{"compound": "NiIrGa2", "space_group": "P4/mmm", "method": "r2SCAN", "ρλ along the worst axis [×10⁻¹⁶ Ω m²]": 12.9}
{"compound": "Pu3Au4Al2", "space_group": "C2/m, no. 12", "method": "r2SCAN", "ρλ along the worst axis [×10⁻¹⁶ Ω m²]": 48.5}
{"compound": "Fe14CoSi", "space_group": "Cmmm, no. 65", "method": "r2SCAN", "ρλ along the worst axis [×10⁻¹⁶ Ω m²]": 14.1, "current spin polarization [%]": 64}
{"compound": "Sr7Au3", "space_group": "P6_3mc, no. 186", "method": "r2SCAN", "ρλ along the worst axis [×10⁻¹⁶ Ω m²]": 42.2}